Task: estimate the hybrid DFT (HSE06) result for KAgZn3S3O [Cm] (remark: doubtful: the cell and its end members may not have kept one structure).
Answer: ΔH_mix relative to KAgZn3O4 (Cm) and KAgZn3S4 (Cm) 42.50 meV atom⁻¹